At the hybrid DFT (HSE06) level, YCuTe2 [P-3m1] shows a computed direct band gap of 1.248 eV.
According to rVV10, C7H6N4O [P-1] has a computed direct band gap of 2.023 eV.
At the hybrid DFT (HSE06) level, plumbic oxide (PbO2) [Pnma] (+3% uniaxial strain along [010]) (remark: doubtful) shows a computed direct band gap of 0.492 eV.
According to hybrid DFT (HSE06), Ba4TaNbO9 [P3c1] has a computed direct band gap of 5.146 eV.
At the HSE06+D3(BJ) level, C18H12ClN3O3 [P-1] (at 8 GPa) shows a computed direct band gap of 2.903 eV.
At the LAK level, Al3Sc2In2N7 [I4/mmm] (+1.5% biaxial strain in the (001) plane) shows a computed direct band gap of 1.406 eV.
According to hybrid DFT (HSE06), Mg2HgZn2Te5 [I-4m2] has a computed direct band gap of 1.784 eV.
According to DD-RSH-CAM, InAl2N3 [Amm2] has a computed direct band gap of 3.181 eV.
At the DD-r²SCANH level, C7H5Br2NO2 [P-1] (-3% uniaxial strain along [001], other dimensions held) shows a computed direct band gap of 5.003 eV.
According to hybrid DFT (HSE06), TlTaO4 [P2/c] has a computed direct band gap of 3.866 eV and a hole effective mass (harmonic mean over directions) of 0.917 m0.
According to HSEsol, ordered Fr2KI0.5Cl2.5 [P-3m1] (at 4 GPa) has a computed direct band gap of 4.327 eV.
According to hybrid DFT (HSE06), ordered Hg0.2Mg0.8S [I-4] (+3% uniaxial strain along [110]) has a computed direct band gap of 3.371 eV, a hole effective mass (harmonic mean over directions) of 0.705 m0, an energy relative to the unstrained structure of 2.941 meV atom⁻¹ and a uniaxial stress (tension positive) of 1.403 GPa.